Within r2SCAN+rVV10, hexagonal GaBS2 (#186) is found to have a mean atomic volume of 17.2 Å³/atom.